Simulation summary

Calculations on the (110) surface of CaLa4Te5 (I4/mmm) (12.7 Å film) with LDA (remark: doubtful: it includes the strain energy of another functional's geometry) yield an E_surf of 0.54 J/m^2.

With r2SCAN, we obtain for Y5RuCu4 (P4/mmm) a N(E) within ~0.2 eV of E_F of 0.604 states/eV per atom.

With PBEsol, we obtain for a neutral missing P atom (site 6 of 7) in trigonal Ga8P7As (P3m1, no. 156) (simulation box of 48 atoms) (remark: doubtful) a total spin moment m_s of the cell of 0.247 μ_B and a largest on-site spin moment of 0.028 μ_B.

Calculations on hexagonal PdHfAs(10-10) (P-62m, no. 189) (17.2 Å thick film) with HSE06 yield an E_vac − E_F of 3.91 eV.